First-principles data

[harmonic transition-state theory on RPBE//rev-vdW-DF2] Langmuir–Hinshelwood reaction of Ta(NH2)Cl3* with H* yielding Ta(NH2)Cl2* and HCl* on N-terminated epsilon-TaN(10-11) (remark: the saddle is mainly another motion than the bond's breaking; a reactant or product has no intact minimum): log10 of the forward rate constant in s⁻¹ (200 °C, per site at unit coverages) = -17.2, log10 of the forward rate constant in s⁻¹ (300 °C, per site at unit coverages) = -11.9, log10 of the forward rate constant in s⁻¹ (400 °C, per site at unit coverages) = -8.3
[harmonic transition-state theory on r2SCAN+rVV10//rev-vdW-DF2] reaction Mo((CH3)3CN)2(N(CH3)2)2* + O* → Mo((CH3)3CN)2(CH3NCH2)(N(CH3)2)* + OH* on Mo(321) (remark: the same calculation in rev-vdW-DF2 missed its lab check on barriers; only an estimate, as no saddle converged): log10 of the forward rate constant in s⁻¹ (200 °C, per site at unit coverages) = 2.0, log10 of the forward rate constant in s⁻¹ (300 °C, per site at unit coverages) = 3.7, log10 of the forward rate constant in s⁻¹ (400 °C, per site at unit coverages) = 5.0, log10 of the backward rate constant in s⁻¹ (300 °C, per site at unit coverages) = -2.9
[harmonic transition-state theory on optB88-vdW//rev-vdW-DF2] reaction Al(iPr-amd)(CH3)* → Al(iPr-amd)* + CH3* on Al-terminated θ-CuAl2(001), iPr-amd: N,N'-diisopropylacetamidinate (remark: the same calculation in rev-vdW-DF2 missed its lab check on barriers): log10 of the forward rate constant in s⁻¹ (200 °C) = 6.5, log10 of the forward rate constant in s⁻¹ (300 °C) = 7.9, log10 of the forward rate constant in s⁻¹ (400 °C) = 8.9, log10 of the backward rate constant in s⁻¹ (300 °C, per site at unit coverages) = 8.7
[harmonic transition-state theory on optB88-vdW//rev-vdW-DF2] the reaction CH3CHNHCH3* → CH3CNHCH3* + H* on Ir(111) (remark: the same calculation in rev-vdW-DF2 missed its lab check on barriers): log10 of the forward rate constant in s⁻¹ (200 °C) = 8.2, log10 of the forward rate constant in s⁻¹ (300 °C) = 9.0, log10 of the forward rate constant in s⁻¹ (400 °C) = 9.6, log10 of the backward rate constant in s⁻¹ (300 °C, per site at unit coverages) = 6.4
[harmonic transition-state theory on r2SCAN+rVV10//rev-vdW-DF2] *C2H4 → *CH2CH + *H on the Co/Si-terminated CoSi(100) facet (remark: the same calculation in rev-vdW-DF2 missed its lab check on barriers; the slab's lower magnetic state isn't used): log10 of the forward rate constant in s⁻¹ (200 °C) = 1.7, log10 of the forward rate constant in s⁻¹ (300 °C) = 3.5, log10 of the forward rate constant in s⁻¹ (400 °C) = 4.8, log10 of the backward rate constant in s⁻¹ (300 °C, per site at unit coverages) = 4.3, log10 of the reaction probability per collision from the gas (300 °C) = -0.5
[harmonic transition-state theory on rev-vdW-DF2] surface reaction CH3CH2OH* + O* ⟶ CH3CH2O* + OH* on the Ru(0001) slab (remark: this method missed its lab check on barriers): log10 of the forward rate constant in s⁻¹ (200 °C, per site at unit coverages) = 8.9, log10 of the forward rate constant in s⁻¹ (300 °C, per site at unit coverages) = 9.5, log10 of the forward rate constant in s⁻¹ (400 °C, per site at unit coverages) = 9.9, log10 of the backward rate constant in s⁻¹ (300 °C, per site at unit coverages) = 9.3
[harmonic transition-state theory on optB88-vdW//rev-vdW-DF2] the reaction CF3C(O)2CHC(O)O* → CF3C(O)2CHCO* + O* on Cu(111) (remark: the same calculation in rev-vdW-DF2 missed its lab check on barriers): log10 of the forward rate constant in s⁻¹ (200 °C) = 6.2, log10 of the forward rate constant in s⁻¹ (300 °C) = 7.5, log10 of the forward rate constant in s⁻¹ (400 °C) = 8.4, log10 of the backward rate constant in s⁻¹ (300 °C, per site at unit coverages) = 8.6
[harmonic transition-state theory on RPBE//rev-vdW-DF2] surface reaction Ta(C2H5)(CH3)3Cl_ads → Ta(CH3)3Cl_ads + C2H5_ads on Al3Ta(110), Al termination: log10 of the forward rate constant in s⁻¹ (200 °C) = 9.1, log10 of the forward rate constant in s⁻¹ (300 °C) = 9.7, log10 of the forward rate constant in s⁻¹ (400 °C) = 10.1, log10 of the backward rate constant in s⁻¹ (300 °C, per site at unit coverages) = -3.6
[harmonic transition-state theory on RPBE//rev-vdW-DF2] *AlClF → *AlF + *Cl on the Al/Co-terminated CoAl(110) facet: log10 of the forward rate constant in s⁻¹ (200 °C) = 9.8, log10 of the forward rate constant in s⁻¹ (300 °C) = 10.3, log10 of the forward rate constant in s⁻¹ (400 °C) = 10.6, log10 of the backward rate constant in s⁻¹ (300 °C, per site at unit coverages) = 9.1
[harmonic transition-state theory on optB88-vdW//rev-vdW-DF2] Rh(211): C2H6* → 2 CH3* (remark: the same calculation in rev-vdW-DF2 missed its lab check on barriers): log10 of the forward rate constant in s⁻¹ (200 °C) = -2.6, log10 of the forward rate constant in s⁻¹ (300 °C) = 0.0, log10 of the forward rate constant in s⁻¹ (400 °C) = 1.9, log10 of the backward rate constant in s⁻¹ (300 °C, per site at unit coverages) = -2.0, log10 of the reaction probability per collision from the gas (300 °C) = -11.0
[harmonic transition-state theory on r2SCAN+rVV10//rev-vdW-DF2] ALD surface step IrF* + H* → Ir* + HF* on the Al/Ir-terminated IrAl(110) slab (remark: the same calculation in rev-vdW-DF2 missed its lab check on barriers; the saddle is only one stage's, and another may be higher; DFT didn't follow the whole path): log10 of the forward rate constant in s⁻¹ (200 °C, per site at unit coverages) = -3.0, log10 of the forward rate constant in s⁻¹ (300 °C, per site at unit coverages) = -0.3, log10 of the forward rate constant in s⁻¹ (400 °C, per site at unit coverages) = 1.5, log10 of the backward rate constant in s⁻¹ (300 °C, per site at unit coverages) = 11.9
[harmonic transition-state theory on RPBE//rev-vdW-DF2] the reaction Ti(N(CH3)2)2Cl* + AlH(CH3)2Cl* → Ti(N(CH3)2)2(CH3)Cl* + AlH(CH3)Cl* on Al-terminated γ-TiAl(110) (remark: a bond is so stretched that an adsorbate may be little more than its pieces; a lower path, on which other bonds change too, may exist; the barrier may be far too high, as the path may not begin at the reactant's lowest pose): log10 of the forward rate constant in s⁻¹ (200 °C, per site at unit coverages) = -6.5, log10 of the forward rate constant in s⁻¹ (300 °C, per site at unit coverages) = -3.2, log10 of the forward rate constant in s⁻¹ (400 °C, per site at unit coverages) = -0.9
[harmonic transition-state theory on rev-vdW-DF2] the reaction CCCCC* → CCCC* + C* on Si-terminated NiSi2(111) (remark: this method missed its lab check on barriers; the surface itself rearranges): log10 of the forward rate constant in s⁻¹ (200 °C) = -6.1, log10 of the forward rate constant in s⁻¹ (300 °C) = -2.9, log10 of the forward rate constant in s⁻¹ (400 °C) = -0.7, log10 of the backward rate constant in s⁻¹ (300 °C, per site at unit coverages) = 7.8
[harmonic transition-state theory on RPBE//rev-vdW-DF2] the reaction HCN* → CH* + N* on Al/Sc-terminated Al3Sc(111): log10 of the forward rate constant in s⁻¹ (200 °C) = 6.0, log10 of the forward rate constant in s⁻¹ (300 °C) = 7.3, log10 of the forward rate constant in s⁻¹ (400 °C) = 8.2, log10 of the backward rate constant in s⁻¹ (300 °C, per site at unit coverages) = 2.9, log10 of the reaction probability per collision from the gas (300 °C) = -2.0
[harmonic transition-state theory on RPBE//rev-vdW-DF2] splitting of surface-bound SiH3F into surface-bound SiH2F and one hydrogen adatom on the molybdenum/silicon-terminated (110) face of tetragonal MoSi2 (remark: it probably has a faster way to split): log10 of the forward rate constant in s⁻¹ (200 °C) = 12.7, log10 of the forward rate constant in s⁻¹ (300 °C) = 12.7, log10 of the forward rate constant in s⁻¹ (400 °C) = 12.8, log10 of the backward rate constant in s⁻¹ (300 °C, per site at unit coverages) = 12.0, log10 of the reaction probability per collision from the gas (300 °C) = 0.0
[harmonic transition-state theory on rev-vdW-DF2] the reaction CCHCHCHCO* → CHCHCHC* + CO* on Ni(111) (remark: this method missed its lab check on barriers): log10 of the forward rate constant in s⁻¹ (200 °C) = 8.7, log10 of the forward rate constant in s⁻¹ (300 °C) = 9.5, log10 of the forward rate constant in s⁻¹ (400 °C) = 10.1, log10 of the backward rate constant in s⁻¹ (300 °C, per site at unit coverages) = 2.6